Formula; Space group; Case; Theory; Result; experiment
Hg2PbGeP4; I-4, no. 82; temperature: 300; Boltzmann equation in PET-MAD, on a structure that the potential relaxed and DFT didn't; "coherence fraction κC/κL at 300 K (MLIP, BTE) 2.09 %; four-phonon scattering rate normalized to the total rate for heat-carrying phonons at 300 K (BTE with MLP force constants) 17.2 %; κ-weighted median phonon MFP (MLIP, BTE, 300 K) 118.1 nm; lattice thermal conductivity along the a axis at 300 K from the Boltzmann transport equation with a machine learning interatomic potential 2.92 W/mK; lattice thermal conductivity along the b axis at 300 K from the Boltzmann transport equation with a machine-learning potential 2.92 W/mK; κL,c(300 K) from MLIP + phonon BTE 2.56 W/mK"; -
PbB4O7; Pmn21, no. 31; -; HSE06; "computed smallest direct band-gap energy Eg,dir 6.29 eV; density 5.86 g cm⁻³; energy above the convex hull of competing phases -35 meV per atom"; density 5.85 g/cm³
LaRhTeO6; P-31c, no. 163; -; Boltzmann equation in r²SCAN+rVV10; "r2SCAN BTE coherent share of κ_lat at 300 K 4.00 %; κL,max/κL,min at 300 K (r2SCAN, BTE) 1.36; r2SCAN BTE phonon thermal conductivity κph in the direction of poorest heat conduction at 300 K 6.07 W/mK; average relative linewidth ⟨Γ/ω⟩ at 300 K from the r2SCAN phonon Boltzmann equation 0.90 %; average lattice thermal conductivity at 300 K (r2SCAN+rVV10) 7.55 W/mK"; -
KAsTeO6; P312, no. 149; -; r2SCAN; formation energy per atom -1.4 eV atom⁻¹; -